First-principles data

Q: What does scalar-relativistic r2SCAN give for the Zn–Sr pair (neutral atoms, isolated) (lowest electronic state located, positive if the negative end points away from Sr)?
A: The electric dipole moment at an internuclear distance of 0.25 Å is -0.70 D, the electric dipole moment at an internuclear distance of 0.3 Å is 7.42 D, the electric dipole moment at an internuclear distance of 0.35 Å is 6.97 D, the electric dipole moment at an internuclear distance of 0.4 Å is 4.31 D, the electric dipole moment at an internuclear distance of 0.45 Å is 2.14 D and the electric dipole moment at an internuclear distance of 0.5 Å is 1.58 D.

Task: estimate the r²SCAN result for As_O in HfO2 (Pca2_1, orthorhombic) (Wyckoff 4a site, coordinated by 3 Hf and 1 O, mean neighbour distance 2.21 Å).
Answer: shortest As–Hf separation, defect charge 0 2.41 Å, displacement of As from the lattice site in charge state 0 0.45 Å, shortest As–Hf separation, defect charge -1 2.46 Å and displacement of As from the lattice site in charge state -1 0.50 Å

Q: What does PBE0-D3(BJ)//ωB97X-D3(BJ) give for the gas-phase dissociative electron attachment e⁻ + BMeBr → BBr + CH3⁻ (remark: not checked against measurements)?
A: The thermodynamic threshold energy at 0 K is 3.19 eV.

Task: estimate the HISS result for tin substituting for gallium near the interface of amorphous SiO2 on amorphous InGaZnO4 (within non-crystalline InGaZnO4, 6.3 Å from interface no. 1) (remark: one site in one model; shallow levels aren't counted).
Answer: charge state stable throughout the band gap of amorphous InGaZnO4 1 e

Q: What does scalar-relativistic MP2 give for the Cr–Ba pair (neutral atoms, isolated) (lowest state found, impact parameter b = 0, vs. Ecm) (remark: not checked against measurements)?
A: The closest-approach distance at 1 eV is 2.447 Å, the closest-approach distance at 3 eV is 2.036 Å, the closest-approach distance at 30 eV is 1.383 Å, the closest-approach distance at 100 eV is 1.105 Å, the closest-approach distance at 300 eV is 0.864 Å and the closest-approach distance at 1000 eV is 0.617 Å.

Task: estimate the rev-vdW-DF2 result for the (01-11) surface of Ni2Al3 (P-3m1) (outer planes as cut: Ni/Al/Ni/Al at depths of 0.0/0.5/1.1/1.4 Å, axes: 4.0 × 4.0 × 4.9 Å) (remark: not checked against measurements).
Answer: surface energy σ (at mid-range chemical potentials) 2.72 J/m², surface energy σ (Al-poor limit) 2.58 J/m² and surface energy σ (Al-rich limit) 2.86 J/m²

Task: estimate the r²SCAN result for Al migration by the interstitial mechanism in β-Ga2O3 (C2/m) (path: the lowest for long-range travel along one line, charge +3) (remark: not checked against measurements).
Answer: diffusion barrier 0.75 eV

Task: estimate the rev-vdW-DF2 result for a 6-layer stack of InSe in AbbA BccB AbbA BccB AbbA BccB stacking (sites lettered from the bottom, anions in capitals) (remark: not checked against measurements).
Answer: lattice constant (fixed at the monolayer value) 4.035 Å, interlayer binding energy Eb per interface 15.87 meV Å⁻², out-of-plane potential difference (top minus bottom, in vacuum) -7.0 mV and vertical 2D polarization (up is positive) -0.062 pC/m

Q: What does HSE06 ΔSCF on r2SCAN geometries give for H_i in c-BN (charge +1, atom: N with 1 H at 1.01 Å and 3 B at 1.56 Å, 1.0 Å from the defect) (remark: such values missed their lab check)?
A: The N 1s core-level binding energy shift from the defect-free crystal is 1.48 eV.

Task: estimate the r2SCAN+rVV10 result for a surface O atom (bonded to H and Si, and to Hf of the adsorbate; 0.3 Å below the adsorbate-free surface's top heavy atom) beside the adsorbed product of the step (O)2HfCl2* + H2O → (O)2HfCl(OH)* + HCl (earlier: HfCl4 binds at O-H and loses Cl as HCl, then the grafted group loses Cl as HCl to another O-H) on a-SiO2 (4.1 OH/nm²) (coverage 0.69 × 10¹⁴ cm⁻²) (remark: one small patch, and a learned potential made the glass; the surface is metastable, as it has a lower form; the product may have lower forms).
Answer: bonded O–H distance 0.97 Å, bonded O–Si distance 1.68 Å and O–Hf bond length to the adsorbate 2.41 Å

Task: estimate the LDA on r2SCAN+rVV10 geometries result for a t-ZrO2 (100) slab in vacuum (P42/nmc, 8 cation layers) (2 adsorbed H2O per face per 37 Å² surface unit cell, indices based on a 3.6 × 3.6 × 5.2 Å unit cell) (remark: the same calculation in r2SCAN+rVV10 missed its lab check).
Answer: surface energy σ (mean of both faces, relative to the crystal and free H2O at 0 K) 0.07 J/m²

Q: What does PBEsol ΔSCF on r2SCAN geometries give for Pt_Ga in ZnGaInO4 (P2/m, monoclinic) (Ga and Zn ordered in rows, charge +1, atom: Ga with 5 O at 1.89 to 2.19 Å, 3.2 Å from the defect) (remark: such values missed their lab check, which had only other elements)?
A: The Ga 2p core-level binding energy shift from the defect-free crystal is 0.54 eV.